Calculations on a Zn atom (bonded to 4 O at 1.91 to 2.03 Å) (the 3rd highest in coupling of 3 such) in indium zinc oxide (amorphous, 1 In per 1 Zn) (sample 1, generated by quenching, no defect introduced) with LAK on r2SCAN geometries (remark: such values missed their lab check; a learned potential made the glass) yield a quadrupole coupling C_Q of ⁶⁷Zn of -18.4 MHz.
Calculations on a Zn atom (bonded to 5 O; 2.23 Å from the defect) at interstitial H (charge +1; as a hydroxyl; nearest metals Zn at 2.2 Å, Ga at 2.4 Å, In at 2.7 Å, Ga at 2.8 Å and In at 2.9 Å) in amorphous InGaZnO4 with r2SCAN (remark: such values missed their lab check; a learned potential made the glass) yield a quadrupole coupling C_Q of ⁶⁷Zn of -18.1 MHz and a field-gradient asymmetry η of 0.64.
Calculations on a Zn atom (bonded to 4 O; 3.77 Å from the defect) at interstitial H (charge -1; as H on metal; nearest metals In at 1.7 Å, In at 2.0 Å, Ga at 2.6 Å, Ga at 2.7 Å and Ga at 3.5 Å) in a-InGaZnO (In:Ga:Zn = 3:2:1) with HSE06 on r2SCAN geometries (remark: such values missed their lab check; a learned potential made the glass; usually not the lowest form at this charge) yield a quadrupole coupling C_Q of ⁶⁷Zn of 23.9 MHz.
Calculations on a Zn atom (bonded to 4 O at 1.95 to 2.17 Å) in a-InGaZnO (In:Ga:Zn = 1:1:2) (sample 4, generated by quenching, no defect introduced) with HSE06 on r2SCAN geometries (remark: such values missed their lab check; a learned potential made the glass) yield a quadrupole coupling C_Q of ⁶⁷Zn of 24.3 MHz.
With HSE06 on r2SCAN geometries, we obtain for a Zn atom (bonded to 4 O; 3.45 Å from the defect) at an O vacancy holding one H (charge +1; as H on metal; the missing O was bonded to 2 In and 2 Zn; nearest metals In at 2.1 Å, Zn at 2.2 Å, In at 2.5 Å, Zn at 2.7 Å and Zn at 2.7 Å) in indium zinc oxide (amorphous, 1 In per 3 Zn) (remark: such values missed their lab check; a learned potential made the glass) a quadrupole coupling C_Q of ⁶⁷Zn of -4.6 MHz.
With r2SCAN, we obtain for a Zn atom (bonded to 4 O; 3.33 Å from the defect) at interstitial H (charge -1; as H on metal; nearest metals Zn at 1.7 Å, Zn at 1.7 Å, Zn at 1.8 Å, In at 2.9 Å and Zn at 3.3 Å) in a-InGaZnO (In:Ga:Zn = 5:1:6) (remark: such values missed their lab check; a learned potential made the glass; usually not the lowest form at this charge; includes a lasting rearrangement of the glass; the sign means little, as η is near 1) a quadrupole coupling C_Q of ⁶⁷Zn of 17.2 MHz and a field-gradient asymmetry η of 0.92.
Calculations on a Zn atom (bonded to 4 O; 3.55 Å from the defect) at an O vacancy (charge 0; the missing O was bonded to 1 In and 4 Zn; nearest metals Zn at 1.7 Å, Zn at 1.7 Å, In at 2.3 Å, Zn at 2.3 Å and Zn at 2.4 Å) in amorphous In-Zn oxide (In:Zn = 1:5) with LAK on r2SCAN geometries (remark: such values missed their lab check; a learned potential made the glass; it may ionize in a larger cell) yield a quadrupole coupling C_Q of ⁶⁷Zn of -11.2 MHz.
Calculations on a Zn atom (bonded to 4 O at 1.95 to 2.08 Å) in a-InGaZnO (In:Ga:Zn = 1:1:4) (sample 1, generated by quenching, no defect introduced) with LAK on r2SCAN geometries (remark: such values missed their lab check; a learned potential made the glass) yield a quadrupole coupling C_Q of ⁶⁷Zn of 20.0 MHz.
With HSE06 on r2SCAN geometries, we obtain for a Zn atom (bonded to 4 O; 3.47 Å from the defect) at an O vacancy holding two H (charge 0; as two H on metals; the missing O was bonded to 2 In and 2 Zn; nearest metals In at 2.2 Å, In at 2.2 Å, Zn at 2.6 Å, Zn at 3.1 Å and In at 3.7 Å) in amorphous In-Ga-Zn oxide (In:Ga:Zn = 2:1:2) (remark: such values missed their lab check; a learned potential made the glass) a quadrupole coupling C_Q of ⁶⁷Zn of -24.4 MHz.
Calculations on a Zn atom (bonded to 4 O; 3.88 Å from the defect) at interstitial H (charge -1; as H on metal; nearest metals Zn at 1.6 Å, Zn at 2.7 Å, Zn at 2.8 Å, Zn at 3.0 Å and Zn at 3.2 Å) in gallium zinc oxide (amorphous, 1 Ga per 5 Zn) with LAK on r2SCAN geometries (remark: such values missed their lab check; a learned potential made the glass; usually not the lowest form at this charge; includes a lasting rearrangement of the glass) yield a quadrupole coupling C_Q of ⁶⁷Zn of 15.7 MHz.